Simulation summary

With r2SCAN+rVV10 shifted to the HSE06 gap, we obtain for SrPrCuSe$_{3}$ (space group Pnma) a refractive index in the long-wavelength limit of 2.60, an electronic dielectric constant of 6.75, a refractive index at a wavelength of 589 nm of 2.87, a long-wavelength refractive-index anisotropy of 0.084, a birefringence at a wavelength of 589 nm of 0.044 and a direct absorption onset at α = 1 μm⁻¹ of 2.27 eV.
Calculations on ordered Mg$_{0.5}$Hg$_{0.5}$S (space group Cm) with r2SCAN yield a calculated SOC-corrected minimum direct gap of 1.47 eV.
Calculations on PtRu2O6 (space group P-3m1) with HSE06 yield a largest absolute integrated magnetization in any Ru atomic sphere of 0.69 μB.
With r2SCAN+rVV10, we obtain for KAgThCl$_{6}$ (space group P$\bar{3}$1c) a mean atomic volume of 31.1 Å^3/atom.
Calculations on Sr2Pd3O8 (space group R-3m) with r2SCAN yield a hole eff. mass (ab plane) of 4.2 mₑ and a hole effective mass along c of 1.6 mₑ.
With r2SCAN shifted to the HSE06 gap, we obtain for GaCr$_{5}$Se$_{8}$ (space group C2/m) a refractive index in the long-wavelength limit of 3.56, an electronic dielectric constant of 12.7, a refractive index at a wavelength of 589 nm of 3.53, a long-wavelength refractive-index anisotropy of 0.232, a birefringence at a wavelength of 589 nm of 0.799 and a direct absorption onset at α = 1 μm⁻¹ of 1.11 eV.
Calculations on BaCa$_{2}$Sb$_{2}$ (space group P$\bar{3}$m1) with HSE06 yield a calculated E$_{g}$^dir of 2.16 eV, a bandgap calculated with spin–orbit coupling (SOC) of 1.62 eV and a calculated SOC-corrected minimum direct gap of 2.11 eV.
With r2SCAN, we obtain for BaMg$_{2}$PtGa (space group I4mm) a mean atomic volume of 24.3 Å^3/atom.
With r2SCAN+rVV10, we obtain for potassium dithiomolybdate (space group C2/c) an elastic stiffness C11 of 31.3 GPa, an elastic stiffness C12 of 15.6 GPa, an elastic stiffness C13 of 9.9 GPa, an elastic stiffness C22 of 49.0 GPa, an elastic stiffness C23 of 18.8 GPa and an elastic stiffness C33 of 44.5 GPa.
Calculations on olivine-type Yb$_{2}$ZnS$_{4}$ with r2SCAN yield a formation enthalpy of -1.71 eV per atom.
Calculations on BaMo(AsO4)2 (space group P-3) with r2SCAN+U yield a shear modulus μ of 27.5 GPa, an elastic modulus of 69.3 GPa, a ν of 0.26, a density of 4.86 g/cm^3, a bulk modulus of 48.0 GPa and an A$_{U}$ of 0.32.
Calculations on BaSr$_{3}$Zr$_{4}$Se$_{12}$ (space group Pm) with HSE06 yield a calculated E$_{g}$^dir of 0.81 eV and a bandgap calculated with spin–orbit coupling (SOC) of 0.77 eV.